Calculated properties

Within DD-RSH-CAM, the point defect P_i in cristobalite-like GeSe2 [I-42d] is found to have a distance between P and its nearest neighbor Se in the +1 charge state of 2.20 Å, a distance between P and its nearest neighbor Se in the 0 charge state of 2.16 Å and a distance between P and its nearest neighbor Se in the -1 charge state of 2.21 Å.